1. ordered CdTe₀.₂₅S₀.₇₅(112̄0) surface (space group R3m): DFT-r2SCAN (remark: on (11−20), nearest to Cd and S) H₂ dissociation barrier relative to the adsorbed molecule at the r2SCAN level 1.08 eV, energy barrier for dissociating gaseous H₂ on the surface (r²SCAN) 1.018 eV, energy of dissociatively adsorbed H₂ with adjacent fragments, using the r²SCAN functional 0.77 eV, ETS for H₂ dissociation in r2SCAN 1.02 eV
2. LiSc4O5 (space group I4/m), (001) surface: DFT-r2SCAN (remark: on (001), next to Sc) H₂ dissociation barrier relative to the adsorbed molecule at the r2SCAN level 0.05 eV, energy of dissociatively adsorbed H₂ with adjacent fragments, using the r²SCAN functional -1.35 eV, ETS for H₂ dissociation in r2SCAN -0.03 eV
3. Y4As3Se (space group I4/mmm), (001) surface: DFT-r2SCAN (remark: on the Y2AsSe side of (001), next to As and Y) H₂ dissociation barrier relative to the adsorbed molecule at the r2SCAN level 1.84 eV, energy barrier for dissociating gaseous H₂ on the surface (r²SCAN) 1.68 eV, energy of dissociatively adsorbed H₂ with adjacent fragments, using the r²SCAN functional 1.53 eV, ETS for H₂ dissociation in r2SCAN 1.68 eV
4. La₆CoIn₂(201̄) surface (space group C2/m): DFT-r2SCAN (remark: on (20−1), next to In and La) H₂ dissociation barrier relative to the adsorbed molecule at the r2SCAN level 0.03 eV, energy of dissociatively adsorbed H₂ with adjacent fragments, using the r²SCAN functional -0.97 eV, ETS for H₂ dissociation in r2SCAN -0.17 eV
5. Zr₅Pb₃Si(101̄0) surface (space group P6₃/mcm): DFT-r2SCAN (remark: on (10−10), next to Zr) H₂ dissociation barrier relative to the adsorbed molecule at the r2SCAN level 0.08 eV, energy of dissociatively adsorbed H₂ with adjacent fragments, using the r²SCAN functional -1.36 eV, ETS for H₂ dissociation in r2SCAN -0.23 eV
6. ScTi2N3 (space group P-3m1), (01-14) surface: DFT-r2SCAN (remark: on (01−14), next to N and Sc) H₂ dissociation barrier relative to the adsorbed molecule at the r2SCAN level 0.60 eV, energy barrier for dissociating gaseous H₂ on the surface (r²SCAN) 0.501 eV, energy of dissociatively adsorbed H₂ with adjacent fragments, using the r²SCAN functional 0.34 eV, ETS for H₂ dissociation in r2SCAN 0.50 eV
7. B1 yttrium mononitride(100) surface: DFT-r2SCAN (remark: on (100), next to N and Y) H₂ dissociation barrier relative to the adsorbed molecule at the r2SCAN level 0.35 eV, energy of dissociatively adsorbed H₂ with adjacent fragments, using the r²SCAN functional -0.04 eV, ETS for H₂ dissociation in r2SCAN 0.28 eV
8. Hf₃Zr₂N₄(312̄) surface (space group C2/m): DFT-r2SCAN (remark: on (31−2), next to Hf) H₂ dissociation barrier relative to the adsorbed molecule at the r2SCAN level 0.41 eV, energy barrier for dissociating gaseous H₂ on the surface (r²SCAN) 0.163 eV, ETS for H₂ dissociation in r2SCAN 0.16 eV
9. Na4MnO4 (space group P-1), (011) surface: DFT-r2SCAN (remark: on (011), next to Na and O) H₂ dissociation barrier relative to the adsorbed molecule at the r2SCAN level 0.27 eV, energy barrier for dissociating gaseous H₂ on the surface (r²SCAN) 0.139 eV, energy of dissociatively adsorbed H₂ with adjacent fragments, using the r²SCAN functional 0.05 eV, ETS for H₂ dissociation in r2SCAN 0.14 eV
10. TaFeGe(101) surface (space group Pnma): DFT-r2SCAN (remark: on (101), next to Ta) H₂ dissociation barrier relative to the adsorbed molecule at the r2SCAN level 0.41 eV, ETS for H₂ dissociation in r2SCAN -0.09 eV
11. Mn5Si3-type Zr₅Si₃(0001) surface: DFT-r2SCAN (remark: on the ZrSi side of (0001), next to Zr) H₂ dissociation barrier relative to the adsorbed molecule at the r2SCAN level 0.06 eV, ETS for H₂ dissociation in r2SCAN -0.25 eV
12. Ba₆GeO₂(001) surface (space group C2/m): DFT-r2SCAN (remark: on (001), nearest to Ba) H₂ dissociation barrier relative to the adsorbed molecule at the r2SCAN level 0.08 eV, energy barrier for dissociating gaseous H₂ on the surface (r²SCAN) 0.038 eV, energy of dissociatively adsorbed H₂ with adjacent fragments, using the r²SCAN functional -1.41 eV, ETS for H₂ dissociation in r2SCAN 0.00 eV
13. Cu₄SbP₁₀(101̄1) surface (space group R3m): DFT-r2SCAN (remark: on the CuP3 side of (10−11), next to P) H₂ dissociation barrier relative to the adsorbed molecule at the r2SCAN level 1.23 eV, energy barrier for dissociating gaseous H₂ on the surface (r²SCAN) 1.026 eV, energy of dissociatively adsorbed H₂ with adjacent fragments, using the r²SCAN functional 0.19 eV, ETS for H₂ dissociation in r2SCAN 1.03 eV
14. anti-Th3P4-type La₄Bi₃(100) surface: DFT-r2SCAN (remark: on the Bi side of (100), next to La) H₂ dissociation barrier relative to the adsorbed molecule at the r2SCAN level 0.02 eV, ETS for H₂ dissociation in r2SCAN -0.14 eV, energy of dissociatively adsorbed H₂ with adjacent fragments, using the r²SCAN functional -1.23 eV
15. LuCuO₂(011̄8) surface (space group R3̄m): DFT-r2SCAN (remark: on (01−18), next to Cu and O) H₂ dissociation barrier relative to the adsorbed molecule at the r2SCAN level 0.06 eV, ETS for H₂ dissociation in r2SCAN -0.42 eV, energy of dissociatively adsorbed H₂ with adjacent fragments, using the r²SCAN functional -1.44 eV
16. Pb5TeO8 (space group P21/c), (100) surface: DFT-r2SCAN (remark: on (100), nearest to O) H₂ dissociation barrier relative to the adsorbed molecule at the r2SCAN level 0.41 eV, energy barrier for dissociating gaseous H₂ on the surface (r²SCAN) 0.323 eV, ETS for H₂ dissociation in r2SCAN 0.32 eV
17. AlB2-type NbB2 (space group P6/mmm), (10-11) surface: DFT-r2SCAN (remark: on (10−11), next to B and Nb) H₂ dissociation barrier relative to the adsorbed molecule at the r2SCAN level 0.41 eV, energy barrier for dissociating gaseous H₂ on the surface (r²SCAN) 0.072 eV, energy of dissociatively adsorbed H₂ with adjacent fragments, using the r²SCAN functional -0.19 eV, ETS for H₂ dissociation in r2SCAN 0.07 eV
18. Ta₂N (ditantalum nitride) (space group P3̄1m), (112̄1) surface plane: DFT-r2SCAN (remark: on (11−21), next to Ta) H₂ dissociation barrier relative to the adsorbed molecule at the r2SCAN level 0.08 eV, energy of dissociatively adsorbed H₂ with adjacent fragments, using the r²SCAN functional -2.20 eV, ETS for H₂ dissociation in r2SCAN -0.53 eV
19. MgTi4N5 (space group Immm), (010) surface: DFT-r2SCAN (remark: on (010), next to N and Ti) H₂ dissociation barrier relative to the adsorbed molecule at the r2SCAN level 0.65 eV, energy barrier for dissociating gaseous H₂ on the surface (r²SCAN) 0.572 eV, energy of dissociatively adsorbed H₂ with adjacent fragments, using the r²SCAN functional 0.34 eV, ETS for H₂ dissociation in r2SCAN 0.57 eV
20. SmMoO₄Cl(001) surface (space group C2/m): DFT-r2SCAN (remark: on (001), next to Mo and O) H₂ dissociation barrier relative to the adsorbed molecule at the r2SCAN level 1.97 eV, energy barrier for dissociating gaseous H₂ on the surface (r²SCAN) 1.828 eV, energy of dissociatively adsorbed H₂ with adjacent fragments, using the r²SCAN functional 0.75 eV, ETS for H₂ dissociation in r2SCAN 1.83 eV
21. GdCu₂O₄(111) surface (space group C2/c): DFT-r2SCAN (remark: on (111), next to Cu and O) H₂ dissociation barrier relative to the adsorbed molecule at the r2SCAN level 0.44 eV, energy of dissociatively adsorbed H₂ with adjacent fragments, using the r²SCAN functional -0.89 eV, ETS for H₂ dissociation in r2SCAN -0.29 eV
22. Sc4AsS2 (space group Cmcm), (130) surface: DFT-r2SCAN (remark: on (130), next to Sc) H₂ dissociation barrier relative to the adsorbed molecule at the r2SCAN level 0.00 eV, energy of dissociatively adsorbed H₂ with adjacent fragments, using the r²SCAN functional -1.30 eV, ETS for H₂ dissociation in r2SCAN -0.30 eV
23. Y4GeN3 (space group P63/mmc), (21-30) surface: DFT-r2SCAN (remark: on (21−30), next to Ge and Y) H₂ dissociation barrier relative to the adsorbed molecule at the r2SCAN level 0.04 eV, energy of dissociatively adsorbed H₂ with adjacent fragments, using the r²SCAN functional -1.02 eV, ETS for H₂ dissociation in r2SCAN -0.18 eV
24. Ni3Cu4Zn (space group C2/m), (31-1) surface: DFT-r2SCAN (remark: on (31−1), next to Ni) H₂ dissociation barrier relative to the adsorbed molecule at the r2SCAN level 0.01 eV, ETS for H₂ dissociation in r2SCAN -0.46 eV